Calculated properties

Compound  Symmetry  System  Functional  Remark  Result
(110) surface of molybdenum with a 2×1 superstructure of oxygen in threefold hollows at half-monolayer coverage  -  surface Mo atom (bonded to 2 O and 10 Mo, and to C of the adsorbate; 1.2 Å below the adsorbate-free surface's top heavy atom) beside reacted W(CO)6 (split into C5O5W (on Mo and O) and CO (on Mo)), adsorbed at a surface density of 0.89 × 10¹⁴ per cm²  r2SCAN on r2SCAN+rVV10 geometries  other products may be lower  net Bader charge of the molybdenum atom in the ground state 0.66 e; net Bader charge of the core-ionized molybdenum atom, core-hole charge included 0.20 e
Mo atom dissolved interstitially in amorphous Ti38B25N37  -  inserted into the largest voids, then relaxed, average over sites  r2SCAN meta-GGA  a learned potential made the glass  Bader charge of Mo at the saddle point of the lowest-barrier hop 0.75 e; Bader volume of Mo at the saddle point of the lowest-barrier hop 15.5 Å³; magnetic moment of Mo at the easiest hop's saddle 0.1 μ_B; closest-atom distance from Mo at the transition state of the lowest-barrier diffusion hop 2.06 Å
additional molybdenum atom in an amorphous SiOCN matrix containing 11% hydrogen  -  for q = 0, averaged over cells with only the lowest-energy site of each counted  r2SCAN meta-GGA  the glass is a bond-switching model  net Bader charge of Mo 1.01 e; net spin magnetization 4 μ_B
individual Mo atom on free-standing graphene with a pore-6 defect (six atoms of one ring removed) and 6 N substitutionals on the rim sites  -  where the atom settles on the sheet  r2SCAN+rVV10  -  net Bader charge of Mo 1.35 e; closest Mo–N distance 2.12 Å
Ru(0001) surface with a 1/4 ML p(2×2) oxygen adlayer in hcp hollow sites  -  Mo atom (bonded to O and 4 Cl, and to O of the surface) of intact adsorbed MoOCl4, adsorbed at a surface density of 0.99 × 10¹⁴ per cm²  r2SCAN on r2SCAN+rVV10 geometries  at best metastable, as a reacted form is lower  net Bader charge of the molybdenum atom in the ground state 2.09 e; net Bader charge of the core-ionized molybdenum atom, core-hole charge included 1.66 e; change in adsorbate Bader electron population from the ground state to the core-hole state (overestimates electron transfer) 1.14
Mo atom dissolved interstitially in amorphous TiB2  -  inserted into the largest voids, then relaxed, average over sites  r2SCAN meta-GGA  a learned potential made the glass  Bader charge of Mo at its equilibrium site 0.52 e; Bader atomic volume of Mo in the relaxed resting position 14.5 Å³; magnetic moment of Mo at its equilibrium site 0.0 μ_B; relaxed NN distance around Mo 2.17 Å
interstitial Mo atom in a-SiO2 with an OH:Si ratio of 1:6  -  for q = 0, averaged over cells with only the lowest-energy site of each counted  r2SCAN meta-GGA  the glass is a bond-switching model  net Bader charge of Mo 1.68 e; net spin magnetization 2.7 μ_B
cubic C1 Ta1  #225  Mo_i diffusion  r2SCAN meta-GGA  -  q_Bader(Mo) at the transition state 0.69 e; magnetic moment of Mo at the transition state 0.0 μ_B; relaxation volume at the saddle point 26.7 Å³; shortest Mo–C separation in the transition-state geometry 1.89 Å; shortest Mo–Ta separation in the transition-state geometry 2.31 Å
TiN(111) with a complete O monolayer at the would-be N positions and 1/3 ML of H bound to O  -  Mo atom (in ClMoO2; bonded to 2 O and Cl, and to O of the surface) of the adsorbed product of the step O-H* + MoO2Cl2 → O-MoO2Cl* + HCl, adsorbed at a surface density of 1.08 × 10¹⁴ per cm²  r2SCAN on r2SCAN+rVV10 geometries  an idealized termination; the product may have lower forms  net Bader charge of the molybdenum atom in the ground state 2.47 e; net Bader charge of the core-ionized molybdenum atom, core-hole charge included 2.02 e; change in adsorbate Bader electron population from the ground state to the core-hole state (overestimates electron transfer) 1.22
Mo/1T-PtS2 monolayer with one upper-face S monovacancy (one Mo atom, no substrate)  -  adsorption geometry, approach from the underside  r2SCAN+rVV10  -  net Bader charge of Mo 1.07 e; Hirshfeld moment on Mo 3.10 μ_B; net spin magnetization 4 μ_B; closest Mo–S distance 2.28 Å; closest Mo–Pt distance 2.64 Å
one Mo atom on free-standing monolayer 1H-WS2 with O in place of one S of the upper face  -  where it lands from above  r2SCAN+rVV10  -  net Bader charge of Mo 0.99 e; Hirshfeld moment on Mo 3.12 μ_B; net spin magnetization 4 μ_B; closest Mo–O distance 1.93 Å; closest Mo–S distance 2.52 Å; closest Mo–W distance 2.71 Å
cubic N1 Zr1  #225  Mo_Zr defect  r2SCAN meta-GGA  -  Mo Bader charge 1.12 e; local magnetic moment on Mo 0.0 μ_B; relaxation volume -3.8 Å³; nearest Mo–N separation 2.32 Å